Calculated properties

| crystal | symmetry | system | theory | remark | result |
|---|---|---|---|---|---|
| a-SiOCN (11 at.% H, Si40O40N18C10H14 supercell) | - | reaction Si-N + CH3OH → Si-OCH3 + H-N of one molecule with one Si-N bond, min. found across such bonds | r2SCAN+rVV10 | barely checked against measurements; the glass is a bond-switching model; probably about 0.2 eV too low, to judge by coupled cluster on molecules; the attacked bond doesn't fully break | transition-state energy (relative to the free gas and the empty glass) 0.04 eV |
| amorphous Ga2O3 (a-Ga2O3) | - | O atom (of a hydroxyl; neighbours Ga at 1.87 Å (which has 4 O), Ga at 1.98 Å (5 O); H at 0.967 Å; 0.97 Å from the defect) at interstitial H (charge +1; as a hydroxyl; nearest metals Ga at 2.4 Å, Ga at 2.4 Å, Ga at 2.8 Å, Ga at 3.0 Å and Ga at 3.3 Å), broadening = 1 eV, energy calibrated to expt. ZnO peak | r2SCAN with a full core hole | such values missed their lab check; a learned potential made the glass | onset of the O K-edge absorption (where the cross-section reaches 0.25 Mb) 534.24 eV; centroid of the O K-edge absorption (over 528 to 548 eV) 539.83 eV; peak energy of the O K-edge absorption (1st of 3 peaks) 535.6 eV; peak energy of the O K-edge absorption (2nd of 3 peaks) 538.8 eV; peak energy of the O K-edge absorption (3rd of 3 peaks) 540.9 eV |
| tetragonal Nb4N3 | I4/mmm | Os_N center, most stable of the symmetry-inequivalent sites | r2SCAN meta-GGA | not checked against measurements | solution energy (against bulk Os and N2) 8.29 eV |
| hydroxylated h-La2O3(0001) with 10.0 OH nm⁻² | - | C atom (in CH4AlO; bonded to 3 H and Al) of the adsorbed product of the step O-AlMe2* + H2O → O-AlMe(OH)* + CH4 (earlier: AlMe3 monomer binds at O-H and loses Me as CH4), adsorbed at an areal density of 0.83/nm² | HSE06 ΔSCF on r2SCAN+rVV10 geometries | its lab check passed, but had no case like this; one of several forms of this termination; the surface is metastable, as it has a lower form; the product may have lower forms; a little less sure, as it converged slowly | core-level C 1s binding energy (from the vacuum level of the adsorbate-free surface, calibrated to one measured line) 287.84 eV |
| dissociation of adsorbed CH3OH into adsorbed CH2OH and H on CO-precovered Ru(0001) (9.8 CO per nm²) | - | cell cross-section 1.02 nm^2 | r2SCAN+rVV10//rev-vdW-DF2 | the same calculation in rev-vdW-DF2 missed its lab check on clean surfaces' barriers | activation barrier from the adsorbed reactant 1.14 eV; reverse activation barrier from the separately adsorbed products 1.04 eV; energy of the transition state less that on the clean surface, both relative to the gas 0.20 eV |
| tetragonal diplatinum silicide (Pt2Si) | I4/mmm | mode I cleavage on (001), interlayer spacing 1.49 Å at the cut, Si termination on one face and Pt on the other | RPBE on rescaled r2SCAN geometries | not checked against measurements | relaxed work of separation (both faces together, in the 1×1 cell) 2.97 J/m²; rigid work of separation (both faces together, unrelaxed) 3.12 J/m²; peak traction (in rigid separation, estimated at r2SCAN's peak opening) 23.6 GPa |
| dissociation of Al(CH3CH(CH2)CH3)3* into Al(CH3CH(CH2)CH3)2* and CH3CH(CH2)CH3* on Al-terminated NiAl(100) | - | - | RPBE//rev-vdW-DF2 | this method puts whole depositions too far uphill | reaction energy (each species adsorbed separately) -1.28 eV |
| alpha-aluminium oxide | - | Hf_Al–Zn_Al center, charge -1, spin 1/2, about C1 symmetry, nucleus: Al with 6 O at 1.81 to 2.00 Å, 3.27 Å from the atom with the most spin | PBEsol on HSE06 geometries | the isotropic part lacks core polarization | isotropic ²⁷Al hyperfine coupling a 3.31 MHz; axial ²⁷Al hyperfine coupling b (A∥ = a + 2b) 0.58 MHz |
| the reaction Al(C2H5)3* → Al(C2H5)2* + C2H5* on Al-terminated γ-TiAl(110) precovered with 2.9 CH3CH(CH3)O per nm² | - | 1.37 nm² cell | harmonic transition-state theory on RPBE//rev-vdW-DF2 | it may split as it lands; the saddle has no imaginary mode on a rigid slab; may be too fast, as any rise to the separated fragments isn't counted; the reactant is unbound in this method, so this means little | log10 of the forward rate constant in s⁻¹ (200 °C) 8.3; log10 of the forward rate constant in s⁻¹ (300 °C) 8.9; log10 of the forward rate constant in s⁻¹ (400 °C) 9.3 |
| 4H-carborundum | - | Mg_Si–F_i center, 4H polytype, charge 0, Cs symmetry, local vibrational mode: the 4th highest of 6, mostly of atoms other than the defect's F and Mg, in a phonon gap | r2SCAN meta-GGA | - | share of the mode's kinetic energy (on a C 2.02 Å from the defect's Mg) 0.31; share of the mode's kinetic energy (on a C 2.01 Å from the defect's Mg) 0.23; share of the mode's kinetic energy (on a C 2.29 Å from the defect's Mg) 0.09; share of the mode's kinetic energy (on a Si 2.55 Å from the defect's Mg, the higher in share of 2 such) 0.04; share of the mode's kinetic energy (on the defect's Mg) 0.04; share of the mode's kinetic energy (on a Si 2.55 Å from the defect's Mg, the lower in share of 2 such) 0.03 |
| aqueous half-reaction [WO2F(OH)(H2O)2] + e⁻ ⇌ [WOF(OH)3]⁻ + H2O | - | - | r2SCAN-D4/SMD//B3LYP-D4 with 12 explicit outer waters | the method's mean absolute error on like measurements is 0.30 V | standard reduction potential vs SHE -0.91 V |
| Al vacancy near the interface of a Si3N4 layer on the polar faces of Al0.25Ga0.75N | - | depth 5.8 Å into Al0.25Ga0.75N from interface 1 (metal-face Al0.25Ga0.75N(0001)/Si3N4 interface), bonded to 4 N | HSE06 hybrid DFT | one site in one model; the defect moves or rebonds away from this site; this method missed its lab check | transition level above valence band of Al0.25Ga0.75N (+4/+3) 0.10 eV; transition level below conduction band of Al0.25Ga0.75N (+4/+3) 3.62 eV; transition level above valence band of amorphous Si3N4 (+4/+3) -0.72 eV; transition level below conduction band of amorphous Si3N4 (+4/+3) 5.17 eV; transition level above valence band of Al0.25Ga0.75N (+3/0) 0.98 eV; transition level below conduction band of Al0.25Ga0.75N (+3/0) 2.74 eV |